Calculated properties

h-boron nitride, C_B-Mg_B, at the measured lattice, charge -1, spin 1/2, about C1 symmetry, nucleus: N with 1 C at 1.43 Å and 2 B at 1.44 to 1.51 Å, 1.43 Å from the atom with the most spin by HSE06 hybrid DFT (remark: this charge is never the stable one) → ¹⁴N principal hyperfine coupling constant (smallest in magnitude) -5.03 MHz, ¹⁴N A-tensor eigenvalue of intermediate magnitude -6.06 MHz, principal ¹⁴N hyperfine coupling constant of largest magnitude -6.26 MHz, core-polarization correction to the ¹⁴N Fermi-contact hyperfine coupling 0.86 MHz
second transition state for Al–As bond cleavage in Al(OH)2(H2O)-AsH2 (AlAs cluster model) by HBr in aqueous solution, 3 further explicit waters, etchant at 1 mol/L, its parts already together, direct path with no adduct; at this point: Al-Br forms and Al-As breaks by ωB97M-V/SMD//B3LYP-D4 → bond order (Wiberg) of the Al–As linkage to the departing fragment 0.57, charge of the central Al in Knizia's intrinsic atomic orbital scheme 1.32 e, leaving-arsenic IAO charge 0.33 e, Wiberg bond index of the forming Al–Br bond 0.26
gaseous C2H3Cl, name: chloroethylene by G0W0@ωB97X-D3(BJ)//ωB97X-D3(BJ) → ionization energy of occupied level 1, counted from the highest, degenerate levels grouped 10.2 eV, ionization energy of occupied level 2, counted from the highest, degenerate levels grouped 11.8 eV, ionization energy of occupied level 3, counted from the highest, degenerate levels grouped 13.3 eV, ionization energy of occupied level 4, counted from the highest, degenerate levels grouped 13.8 eV, ionization energy of occupied level 5, counted from the highest, degenerate levels grouped 15.7 eV, ionization energy of occupied level 6, counted from the highest, degenerate levels grouped 16.8 eV
bare Re(0001) surface, ordered monolayer of the phosphonic acid C10H6F17O3P (R-PO(OH)2 → RPO3H* + ½ H2, R = 1H,1H,2H,2H-perfluorodecyl), grafting density 3.05 molecules/nm², 1 per simulation cell by optB88-vdW on rev-vdW-DF2 geometries (remark: not checked against measurements) → SAM formation energy per molecule vs the unfunctionalized surface and gas-phase precursor (negative if exothermic) -3.32 eV
In-Ga-Zn oxide (amorphous, 1:4:1 metal atomic ratio), O atom (bonded to 3 Ga; 2.86 Å from the defect) at an O vacancy holding one H (charge -1; as H on metal; the missing O was bonded to 1 In and 2 Ga; nearest metals Ga at 1.8 Å, Ga at 2.0 Å, In at 2.5 Å, Zn at 3.3 Å and Ga at 3.4 Å) by r2SCAN meta-GGA (remark: not checked against measurements; a learned potential made the glass; it may ionize in a larger cell; metals trap two of the electrons, and in HSE06 such forms are almost never as stable as charge +1; without the cell's charged background, about 0.2 eV higher per unit of positive charge; with the core hole its sign may differ) → ΔEB(O 1s, initial state) with respect to the pristine-film O average -0.08 eV, initial-state ΔBE(O 1s) vs. the same atom without the defect 0.12 eV
hexagonal La2O3 [P-3m1], C on O's site, net spin 1 μB at charge +1 and 2 μB at charge 0, in a metastable form at charge +1 by DD-r2SCAN (remark: one charge is never the lowest (negative U); a lower electronic state was found; such values missed their lab check) → emission linewidth at 0 K for electron capture by the +1 charge state 0.43 eV
reaction SiH2I2* → SiHI2* + H* on Si-terminated tetragonal MoSi2(112) precovered with 3.6 (Cp) per nm², slab area 1.65 × 10⁻¹⁴ cm² per cell by harmonic transition-state theory on RPBE//rev-vdW-DF2 (remark: the layer rearranges into a higher form than its reference, and a lower one may exist; the search may have missed a lower arrangement of the layer; the barrier may be too low, as DFT didn't follow the whole path; the reactant is unbound in this method, so this means little) → log10 of the forward rate constant in s⁻¹ at 200 °C -8.6, log10 of the forward rate constant in s⁻¹ at 300 °C -5.0, log10 of the forward rate constant in s⁻¹ at 400 °C -2.4
Ni2Si (dinickel silicide) [Pnma], solute Nb atoms, chemical-potential range limited by precipitation of the pure elements or by vacancies forming spontaneously, without other compounds as competing phases by optB86b-vdW on r2SCAN geometries (remark: not checked against measurements; the whole cell distorts, so it may depend on the cell's size; this route is in doubt) → Ni-rich equilibrium activation enthalpy of interstitial diffusion, with its most stable site as the zero of energy 4.86 eV, Si-rich equilibrium activation enthalpy of interstitial diffusion, with its most stable site as the zero of energy 4.90 eV
a-In-Zn-O (cation ratio In:Zn = 2:1), In atom (bonded to 5 O at 2.06 to 2.14 Å), quenched sample no. 3, free of defects by LAK on r2SCAN geometries (remark: such values missed their lab check, which had only other elements; a learned potential made the glass) → C_Q (e²qQ/h) of ¹¹⁵In 169 MHz
Pca2₁ HfO2 with 12.5% Sc on cation sites, compensated by vacancies on 3.12% of O sites, uniform switching with polar-spacer interchange, (001) film, ε_biax = +2%, one quasirandom Hf28Sc4O62 cell by r2SCAN+rVV10 (remark: not checked against measurements) → energy difference between the reversed and initial states at fixed dopant positions 26.2 meV per formula unit, c-axis spontaneous polarization, half the polarization change on switching 44.6 μC/cm²
zinc-blende SiGe [F-43m], P on Ge's site next to P on Si's site, an ordered alloy, charge +1, spin 1/2, about C3v symmetry, nucleus: Si with 4 Ge at 2.39 to 2.40 Å, 3.87 Å from the atom with the most spin, mean of 3 alike by HSE06 hybrid DFT (remark: rough, as it's sensitive to the k-mesh; the isotropic part lacks core polarization) → isotropic ²⁹Si hyperfine parameter A_iso -20.6 MHz, ²⁹Si anisotropic hyperfine parameter b (with A∥ = a + 2b) -1.68 MHz
Cu (copper) [Fm-3m], Sb diffusion via vacancies, substituting for Cu, as a complex with a vacant Cu site by PBEsol on r2SCAN geometries (remark: the same calculation in r2SCAN missed its lab check on differences between solutes) → activation energy for diffusion including vacancy formation, thermal equilibrium vacancies 1.70 eV, activation energy of diffusion at a fixed vacancy concentration 0.45 eV
TiCl4/SiH2I2 thermal ALD of Ti5Si3 (TiCl4 dosed first) on Si/Ti-terminated Ti5Si3(0001), doses: 10 Pa for 2 s then 100 Pa for 10 s, with 5 s purges by a mean-field microkinetic model on optB88-vdW//rev-vdW-DF2 (worse than guessing on published processes) (remark: this model missed its lab check; some by-products' volatility is assumed; etching; that may be false, as this functional puts deposition too far uphill; the amount may depend on the film's assumed reach; etching may be this functional's error) → net GPC (Si, 400 °C) -5.6 atoms/nm², net GPC (Ti, 400 °C) -9.4 atoms/nm²
AlN (aluminum nitride), Ca_Al-H_i, charge -1, spin 1/2, about Cs symmetry, nucleus: Al with 4 N at 1.88 to 1.90 Å, 4.02 Å from the atom with the most spin by DD-PBE0 on HSE06 geometries (remark: this charge is never the stable one; the isotropic part lacks core polarization) → ²⁷Al Fermi contact coupling A_iso 24.1 MHz, b(²⁷Al) = (A∥ − A_iso)/2 2.21 MHz
the gas-phase oxidative addition Co(CH2CHCH2)(CO)2 + HI → CoH(CH2CHCH2)I(CO)2 by CCSD(T)//ωB97X-D3(BJ) (remark: the same calculation in ωB97M-V missed its lab check on activation energies; a large T1 diagnostic; its basis overbinds saddles with such heavy atoms, so the barrier is probably too low) → TS enthalpy at 298 K relative to separated reactants (singlet pathway, step 2 of 2) -35.2 kJ/mol
Si (silicon), Au_Si-Na_i, charge -1, spin 1/2, about C1 symmetry, nucleus: Na with 9 Si at 2.52 to 2.78 Å and 1 Au at 2.57 Å, part of the defect, 2.77 Å from the atom with the most spin by DD-PBE0 on HSE06 geometries (remark: the isotropic part lacks core polarization) → ²³Na Fermi contact term -1.99 MHz, anisotropic ²³Na hyperfine constant b (A∥ = a + 2b) 1.37 MHz
interstitial O near the interface of amorphous HfO2 on amorphous InGa3Zn2O8, 0.0 Å into the amorphous HfO2 from interface 2, bonded to 2 O at charge +2, bonded to 2 Hf + 1 In + 1 Zn at charge -2 by HSE06 hybrid DFT (remark: one site in one model; the defect moves or rebonds away from this site; this method missed its lab check) → isotropic HFCC (17O) of the atom with the largest spin population, charge state -1 -53.3 MHz
gas-phase abstraction Al(CH3CH(CH3)O)(CH3)2 + H → Al(CH3CH(CH3)O)(CH2)(CH3) + H2 by CCSD(T)//ωB97X-D3(BJ) → H(products) − H(reactants) at 298 K -23.0 kJ/mol
ordered Ga0.5Al0.5Sb [P-4m2], point defect Rh_Al, chemically ordered alloy by DD-RSH-CAM (remark: a lower state may be missing) → E_ZPL (electron capture, initial charge +1) 0.91 eV
GaN (gallium nitride), Be_Ga-Fe_Ga, lowest-energy configuration for each charge state by HSE06 hybrid DFT (remark: not checked against measurements) → E_f(strained) − E_f(unstrained) for q = -1 at EF = E_VBM, hydrostatic ΔV/V0 = -1.5% -116 meV, E_f(strained) − E_f(unstrained) for q = -1 at EF = E_VBM, hydrostatic ΔV/V0 = +1.5% 107 meV, strain-induced shift in formation energy under -2% in-plane biaxial strain on (001), q = -1, EF = E_VBM -320 meV, strain-induced shift in formation energy under +2% in-plane biaxial strain on (001), q = -1, EF = E_VBM 105 meV, change in defect formation energy at -1% strain under uniaxial stress along [100] for charge state -1, most favorable orientation, Fermi level at the VBM -90 meV, change in defect formation energy at +1% strain under uniaxial stress along [100] for charge state -1, most favorable orientation, Fermi level at the VBM 8 meV
a-Ga-Zn-O (cation ratio Ga:Zn = 1:1), Zn atom (neighbours O at 1.91, 1.94 and 2.03 Å; H at 1.64 Å; nearest metal Zn at 2.99 Å; 1.64 Å from the defect) at an O vacancy with one H 4.0 Å away (charge -1; as H on metal; the missing O was bonded to 2 Ga and 2 Zn; the metals nearest to the vacant site are Ga at 1.3 Å, Zn at 1.8 Å, Zn at 2.1 Å, Zn at 3.2 Å and Zn at 3.4 Å) by HSE06 on r2SCAN geometries (remark: such values missed their lab check; a learned potential made the glass; metals trap two of the electrons) → ⁶⁷Zn NMR quadrupolar coupling parameter C_Q 16.9 MHz, quadrupole asymmetry parameter η 0.83
conversion of surface-bound N2O to surface-bound NO and one N adatom on Ir(111) with acac preadsorbed at an areal density of 3.1 nm⁻², 1.61 nm² cell, acac: acetylacetonate by rev-vdW-DF2 (remark: the layer has a lower arrangement that the search missed; the barrier may be far too high, as the path may not begin at the reactant's lowest pose; the search may have missed a lower arrangement of the layer) → N–N distance at the transition state (breaking bond) 1.99 Å, magnitude of the imaginary frequency at the transition state in the rigid-slab approximation 357 1/cm, net atomic Bader charges summed over the adsorbate in the transition state -0.88 e, change in forward activation energy on including zero-point energy -0.04 eV
(110) ZnF2 surface, reaction Zn* + 2 F* + 2 NMe3(g) → Zn vacancy + ZnF2(NMe3)2(g) at a top Zn atom (originally bonded to 5 F), periodic surface cell, 1.65 nm² in area by r2SCAN+rVV10 (remark: not checked against measurements) → overall reaction energy per removed atom 1.81 eV
GaSb [F-43m], S on Sb's site at the Ga core of the 90° Shockley partial, Burgers vector 1/6⟨112⟩, line along ⟨110⟩, glide plane (111), core structure: glide set, with the double-period reconstruction, one defect per 17.3 Å of line by dielectric-dependent r2SCAN hybrid on r2SCAN geometries (remark: the same calculation in r2SCAN missed its lab check in Si; includes the potential of a charged line, which depends on the cell; an electronic state is unsure) → dislocation binding energy of the defect with charge +1, positive if attractive 0.68 eV